Calculated properties

We ran HSE06 ΔSCF on r²SCAN+rVV10 geometries on an N atom (in F4H3N2W; bonded to 2 H, N and W) of the adsorbed product of the step O-WF5* + N2H4 → O-WF4(NHNH2)* + HF (earlier: WF6 binds at O-H and loses F as HF) on α-cristobalite SiO2(101) surface with 4.9 single silanol groups per nm² (θ = 0.61 nm⁻²) (remark: its lab check passed, but had no case like this; the product may have lower forms) and found that its N 1s binding energy (referenced to the vacuum level of the adsorbate-free surface, calibrated to one measured line) is 407.81 eV.

We ran RPBE ΔSCF on r²SCAN+rVV10 geometries on an N atom (in C9H24N3Ti; bonded to 2 C and Ti, and to Ti of the surface) of reacted Ti(NEtMe)4 (split into C9H24N3Ti (on Si and Ti) and C3H8N (on Ti)) on bare C54-TiSi2(001) (coverage 0.64 per nm²) (remark: its lab check passed, but had no case like this; the thin slab distorts; the surface is metastable, as it has a lower form; other products may be lower) and found that its BE(N 1s) relative to the Fermi edge with single-line experimental calibration is 398.29 eV.

We ran HSE06 ΔSCF on r²SCAN+rVV10 geometries on an N atom (bonded to N) of intact adsorbed N2 on clean monoclinic HfO2(001) slab (θ = 0.95 nm⁻²) (remark: its lab check passed, but had no case like this; the surface is metastable, as it has a lower form; less sure, as electrons probably drifted into a level that the hole pulls down) and found that its N 1s binding energy (referenced to the vacuum level of the adsorbate-free surface, calibrated to one measured line) is 408.42 eV.

We ran HSE06 ΔSCF on r²SCAN+rVV10 geometries on an N atom (bonded to H and 2 C, and to Si of the surface; donating an H bond to N) of intact adsorbed HNMe2 on amorphous Si3N4 with 4.3 F and 4.3 NH per nm² (coverage 0.86 per nm²) (remark: its lab check passed, but had no case like this; one small patch, and a learned potential made the glass; the surface is metastable, as it has a lower form) and found that its N 1s binding energy (referenced to the vacuum level of the adsorbate-free surface, calibrated to one measured line) is 405.72 eV and its N 1s binding energy shift relative to the substrate peak is 2.81 eV.

When an N atom (bonded to 2 C and Sn, and to Si of the surface) of intact adsorbed Sn(NMe2)4 on Si(100)-(2×1), with one F on each dimer atom (coverage 0.85 per nm²) is calculated with r²SCAN ΔSCF on r²SCAN+rVV10 geometries (remark: its lab check passed, but had no case like this; at best metastable, as a reacted form is lower), the N 1s binding energy (referenced to the vacuum level of the adsorbate-free surface, calibrated to one measured line) is 405.38 eV.

When an N atom (in a molecule with no bond to the surface; bonded to N and C) of intact adsorbed benzotriazole on hydroxylated α-Al2O3(0001), with 15.3 bridging OH per nm² (coverage 0.73 per nm²) is calculated with HSE06 ΔSCF on r²SCAN+rVV10 geometries (remark: its lab check passed, but had no case like this), the N 1s binding energy (referenced to the vacuum level of the adsorbate-free surface, calibrated to one measured line) is 404.12 eV.

We ran PBEsol ΔSCF on r²SCAN+rVV10 geometries on a surface N atom (bonded to 5 Ti, and to C of the adsorbate; level with the adsorbate-free surface's top heavy atom) beside intact adsorbed COS on TiN(100) (clean surface) (θ = 0.86 nm⁻²) (remark: its lab check passed, but had no case like this) and found that its BE(N 1s) relative to the Fermi edge with single-line experimental calibration is 398.08 eV and its N 1s binding energy shift relative to the substrate peak is 0.65 eV.

When an N atom (in C16H41HfN4; bonded to 2 C and Hf; N-C 1.46 to 1.47 Å, N-Hf 2.03 Å) of reacted Hf(NEt2)4 (turned into C16H41HfN4 (with H from the slab, on O)) on surface-hydroxylated m-ZrO2(-111) (4.5 OH_br/nm²) (θ = 0.56 nm⁻²) is calculated with r²SCAN ΔSCF on r²SCAN+rVV10 geometries (remark: its lab check passed, but had no case like this; other products may be lower), the N 1s binding energy (referenced to the vacuum level of the adsorbate-free surface, calibrated to one measured line) is 402.28 eV.